Sc₂WO₆ (P4₂/mnm) | DFT-HSE06 | theoretical energy band gap 3.99 eV
LaMnGeO₅ (Pbam) | r2SCAN+U | B0 159 GPa
CaGa₃N₃ (R3m) | DFT-r2SCAN | calculated density 5.43 g/cm^3 | E_hull (compound itself excluded from the hull) 36 meV per atom | cohesive energy 4.27 eV/atom
RbInI₂ (Pnma) | HSE06+D3 | theoretical energy band gap 1.34 eV
Cs₂K₅GaAs₂ (C2/m), wavelength: 555, thickness: 200 | r2SCAN, from the optical spectrum | plasma frequency of the conduction electrons 2.27 eV
(112̄3)-oriented In₃Al₂BiSb₄ surface (R3m) | r2SCAN+rVV10 (remark: may be polar) | γ_surf 0.68 J/m^2
phosphorus oxynitride (Ima2) | r2SCAN, static, by perturbation theory | max. static d_eff (all polarizations parallel) 2.91 pm/V | static powder d_eff 2.16 pm/V
Sr3PbCu8O8 (P-1) | r2SCAN+U | mean atomic volume 14.7 Å3/atom
MnNi₇ (Fm3̄m) | DFT-r2SCAN | heat of formation -0.08 eV/atom
Sr₅As₂O₂ (Ima2) | r2SCANh (remark: without LO-TO splitting) | highest phonon wavenumber at q = 0 (without LO–TO splitting) 421 cm^-1
PbCdTe₂ (I4̄2d) | DFT-r2SCAN | calculated density 5.78 g/cm^3 | E_hull (compound itself excluded from the hull) 147 meV per atom | cohesive energy 2.50 eV/atom
CoRuSi2 (P21) | DFT-r2SCAN | calculated density 7.47 g/cm^3 | cohesive energy 5.64 eV/atom
NH₄Zn₄RhZr₃F₂₄ (P1) | r2SCAN+rVV10 | heat of formation -2.81 eV/atom
stannite Cu₂ZnSiTe₄ (I4̄2m) | r2SCAN+rVV10 | calculated density 5.80 g/cm^3 | E_hull (compound itself excluded from the hull) 11 meV per atom | cohesive energy 3.30 eV/atom; vs measured: density = 5.77 g/cm³ (stannite, 300 K, X-ray)
(001)-oriented scandium niobate surface (Pnc2) | DFT-r2SCAN | γ_surf 1.03 J/m^2
MgB₂C₂ (Pnnm), temperature: 300 | Boltzmann equation in PET-MAD, on a structure that the potential relaxed and DFT didn't | directionally averaged lattice contribution to the thermal conductivity at 300 K (MLFF + BTE) 44.09 W m⁻¹ K⁻¹ | largest eigenvalue of the κl tensor at 300 K (MLIP + BTE) 75.31 W m⁻¹ K⁻¹ | lattice thermal conductivity along the least conductive direction at 300 K (BTE, machine-learned potential) 12.36 W m⁻¹ K⁻¹ | ratio of κL along the most conductive direction to that along the least conductive at 300 K (Boltzmann transport, ML interatomic potential) 6.09 | isotopically pure mean κL at 300 K (MLIP, BTE) 51.12 W m⁻¹ K⁻¹ | phonon ⟨Γ/ω⟩ at 300 K (MLIP, BTE) 0.82 %